Calculated properties

SrMg8Cd23Se32 (P-42m, #111) by HSEsol → computed bandgap 1.98 eV
Bi5Ta3O15 (Pnc2) by HSE06 → computed bandgap 2.81 eV